LaPt<sub>2</sub>Sc<sub>2</sub> in I4/mmm, No. 139 | DFT-r2SCAN | calculated energy gap including spin-orbit interaction: 0.00 eV
CaGa3CmO7 in P21 | DFT-r2SCAN | calculated energy gap including spin-orbit interaction: 2.70 eV
Cs<sub>2</sub>O<sub>12</sub>Te<sub>3</sub>U in R-3m, No. 166 | DFT-r2SCAN | calculated energy gap including spin-orbit interaction: 0.00 eV
cubic W6Mn6C in Fd-3m, cubic | DFT-r2SCAN | calculated energy gap including spin-orbit interaction: 0.00 eV
Ca<sub>2</sub>PtRh<sub>3</sub> in R-3m, No. 166 | DFT-r2SCAN | calculated energy gap including spin-orbit interaction: 0.00 eV
CuPt<sub>5</sub>W<sub>4</sub> in P4/mmm, No. 123 | DFT-r2SCAN | calculated energy gap including spin-orbit interaction: 0.00 eV
NbTa<sub>2</sub>V in P4/mmm, No. 123 | DFT-r2SCAN | calculated energy gap including spin-orbit interaction: 0.00 eV
FeHfZn<sub>2</sub> in Cmcm, No. 63 | DFT-r2SCAN | calculated energy gap including spin-orbit interaction: 0.00 eV
AmB<sub>3</sub>Eu<sub>4</sub>O<sub>10</sub> in Cm, No. 8 | DFT-r2SCAN | calculated energy gap including spin-orbit interaction: 0.00 eV
PtY<sub>3</sub> in Pnma, No. 62 | DFT-r2SCAN | calculated energy gap including spin-orbit interaction: 0.00 eV
GePt<sub>3</sub> in Imma, No. 74 | DFT-r2SCAN | calculated energy gap including spin-orbit interaction: 0.00 eV
La<sub>3</sub>Ni<sub>2</sub>Sn<sub>4</sub> in C2/m, No. 12 | DFT-r2SCAN | calculated energy gap including spin-orbit interaction: 0.00 eV
HfPd8Sb2 in Immm | DFT-r2SCAN | calculated energy gap including spin-orbit interaction: 0.00 eV
VGeSb in P4/nmm | DFT-r2SCAN | calculated energy gap including spin-orbit interaction: 0.00 eV
RuIrPd2 in R3m | DFT-r2SCAN | calculated energy gap including spin-orbit interaction: 0.00 eV
AuMg<sub>4</sub>Y in P-62m, No. 189 | DFT-r2SCAN | calculated energy gap including spin-orbit interaction: 0.00 eV
Bi<sub>7</sub>In<sub>12</sub>Sn in R-3, No. 148 | r2SCAN+rVV10 | calculated energy gap including spin-orbit interaction: 0.00 eV
AlSbSe4 in C2/m | DFT-HSE06 | calculated energy gap including spin-orbit interaction: 0.00 eV
AgCmS<sub>2</sub> in P2<sub>1</sub>/c, No. 14 | DFT-r2SCAN | calculated energy gap including spin-orbit interaction: 1.58 eV
ScMg2CBi in P4/mmm | DFT-r2SCAN | calculated energy gap including spin-orbit interaction: 0.00 eV
MgRb<sub>2</sub>Te<sub>4</sub>U in P2/m, No. 10 | r2SCAN+rVV10 | calculated energy gap including spin-orbit interaction: 0.00 eV
PtTa in Pmma, No. 51 | DFT-r2SCAN | calculated energy gap including spin-orbit interaction: 0.00 eV; vs measured: PtTa (phase not stated): band gap 0 eV (a metal, no gap)
Co<sub>4</sub>Sc<sub>3</sub>Ta in Pmmm, No. 47 | DFT-r2SCAN | calculated energy gap including spin-orbit interaction: 0.00 eV
Pt2RhSb in Cmmm | DFT-HSE06 | calculated energy gap including spin-orbit interaction: 0.00 eV